Simulation summary

According to DD-PBE0 on HSE06 geometries, Ge_Si–Si_i in diamond cubic Si (charge +1, spin 1/2, about Cs symmetry, nucleus: Si with 3 Si at 2.37 to 2.39 Å and 1 Ge at 2.42 Å, 2.8 Å from the atom with the most spin) (remark: this charge is never the stable one) has a net spin within the atom's Voronoi cell of 0.013 electrons.